Crystal, Symmetry, Case, Theory, Atomic volume [Å^3/atom]
Sc₂GaAlO₆, P6̄m2, (0001) plane strained biaxially by -1.2%, PW91, 10.8
ordered CdTe₀.₂₅S₀.₇₅, P4̄3m, "ε_[111] = +2.4%, uniaxial", PET-MAD-S 1.6+D3(BJ) (machine-learned potential), 27.4